Computed values

When Ag1 P2 Sc1 Se6 in No. 163 is calculated with r2SCAN+rVV10 and r2SCAN, the position of the strongest Raman peak is 218 cm-1, the percentage contribution of the strongest mode to the total integrated Raman intensity is 44, the scattering efficiency of the strongest Raman line is 7400 ×10⁻⁹ per cm per sr, the total Raman scattering efficiency S is 17000 ×10⁻⁹ per cm per sr and the average electronic dielectric constant is 7.61. We ran r2SCAN+rVV10 and r2SCAN on germanium diphosphide (GeP2) in No. 55 and found that its position of the strongest Raman peak is 271 cm-1, its percentage contribution of the strongest mode to the total integrated Raman intensity is 28, its scattering efficiency of the strongest Raman line is 13000 ×10⁻⁹ per cm per sr, its total Raman scattering efficiency S is 47000 ×10⁻⁹ per cm per sr and its average electronic dielectric constant is 10.13. When BiGeF7 in P21 is calculated with r²SCAN, the position of the strongest Raman peak is 655 cm-1, the percentage contribution of the strongest mode to the total integrated Raman intensity is 28, the scattering efficiency of the strongest Raman line is 54 ×10⁻⁹ per cm per sr, the total Raman scattering efficiency S is 190 ×10⁻⁹ per cm per sr and the average electronic dielectric constant is 2.54. When As1 Sb1 Sr2 Zn1 in No. 36 is calculated with r2SCAN+rVV10 and r2SCAN, the position of the strongest Raman peak is 144 cm-1, the percentage contribution of the strongest mode to the total integrated Raman intensity is 13, the scattering efficiency of the strongest Raman line is 550 ×10⁻⁹ per cm per sr, the total Raman scattering efficiency S is 4300 ×10⁻⁹ per cm per sr and the average electronic dielectric constant is 9.07. When arsenic(III) selenide (As2Se3) in No. 12 is calculated with r2SCAN+rVV10 and r2SCAN, the position of the strongest Raman peak is 159 cm-1, the percentage contribution of the strongest mode to the total integrated Raman intensity is 43, the scattering efficiency of the strongest Raman line is 260000 ×10⁻⁹ per cm per sr, the total Raman scattering efficiency S is 600000 ×10⁻⁹ per cm per sr and the average electronic dielectric constant is 17.48. As measured, As2Se3 (phase not stated) has an electronic permittivity of 10.5 (along a, 300 K). When Cu2CrS4 in I-42m is calculated with r2SCAN+rVV10 and r2SCAN, the position of the strongest Raman peak is 427 cm-1, the percentage contribution of the strongest mode to the total integrated Raman intensity is 49, the scattering efficiency of the strongest Raman line is 12000 ×10⁻⁹ per cm per sr, the total Raman scattering efficiency S is 24000 ×10⁻⁹ per cm per sr and the average electronic dielectric constant is 8.98. We ran r²SCAN on ullmannite-type BiIrS and found that its position of the strongest Raman peak is 135 cm-1, its percentage contribution of the strongest mode to the total integrated Raman intensity is 42, its scattering efficiency of the strongest Raman line is 33000 ×10⁻⁹ per cm per sr, its total Raman scattering efficiency S is 77000 ×10⁻⁹ per cm per sr and its average electronic dielectric constant is 19.40. We ran r²SCAN on zinc gallium sulfide (ZnGa2S4) in No. 111 and found that its position of the strongest Raman peak is 264 cm-1, its percentage contribution of the strongest mode to the total integrated Raman intensity is 58, its scattering efficiency of the strongest Raman line is 1100 ×10⁻⁹ per cm per sr, its total Raman scattering efficiency S is 1800 ×10⁻⁹ per cm per sr and its average electronic dielectric constant is 5.55. We ran r²SCAN on N7 Sc1 Si4 Sr1 in No. 186 and found that its position of the strongest Raman peak is 826 cm-1, its percentage contribution of the strongest mode to the total integrated Raman intensity is 20, its scattering efficiency of the strongest Raman line is 47 ×10⁻⁹ per cm per sr, its total Raman scattering efficiency S is 230 ×10⁻⁹ per cm per sr and its average electronic dielectric constant is 4.91. When barium strontium zinc phosphide (BaSrZnP2) in No. 36 is calculated with r2SCAN+rVV10 and r2SCAN, the position of the strongest Raman peak is 93 cm-1, the percentage contribution of the strongest mode to the total integrated Raman intensity is 21, the scattering efficiency of the strongest Raman line is 1100 ×10⁻⁹ per cm per sr, the total Raman scattering efficiency S is 5100 ×10⁻⁹ per cm per sr and the average electronic dielectric constant is 8.71. We ran r²SCAN on thulium(III) formate (Tm(HCO2)3) in No. 160 and found that its position of the strongest Raman peak is 3078 cm-1, its percentage contribution of the strongest mode to the total integrated Raman intensity is 29, its scattering efficiency of the strongest Raman line is 100 ×10⁻⁹ per cm per sr, its total Raman scattering efficiency S is 350 ×10⁻⁹ per cm per sr and its average electronic dielectric constant is 2.98. When beta-stannous tungstate is calculated with r²SCAN, the position of the strongest Raman peak is 116 cm-1, the percentage contribution of the strongest mode to the total integrated Raman intensity is 26, the scattering efficiency of the strongest Raman line is 490 ×10⁻⁹ per cm per sr, the total Raman scattering efficiency S is 1900 ×10⁻⁹ per cm per sr and the average electronic dielectric constant is 4.01.